First-principles data

Q: What does r2SCAN+rVV10 give for the etch step (*Si)SiHCl2 + HCl(g) → *SiH + SiHCl3(g) (HCl breaking the last Si-Si back bond) on Si(111) with a monolayer of H (one on each outermost Si atom) (periodic slab with a lateral area of 1.15 nm²) (remark: this method missed its lab check on barriers)?
A: The activation barrier (from the adsorbed state) is 1.54 eV, the transition-state energy (relative to the separated reactants) is 1.33 eV, the reverse barrier (from the adsorbed products) is 2.19 eV and the overall barrier (largest rise from any state to a later one, desorption included) is 1.54 eV.

Task: estimate the RPBE//r2SCAN+rVV10 result for the etch step (*O)HfF3 + HF(g) → *OH + HfF4(g) (HF breaking the last Hf-O back bond; once the site has reacted with 2 HF; Hf in place of the reacting Si atom; the site also has a dative bond to *OH) on hydroxylated α-cristobalite SiO2(101) (4.9 OH/nm², single silanols) (periodic slab with a lateral area of 1.63 nm²) (remark: r2SCAN+rVV10 missed its lab check on barriers; the reference surface relaxed to a lower form).
Answer: activation barrier (from the adsorbed state) 0.80 eV, transition-state energy (relative to the separated reactants) 0.36 eV, reverse barrier (from the adsorbed products) 0.69 eV and overall barrier (largest rise from any state to a later one, desorption included) 0.80 eV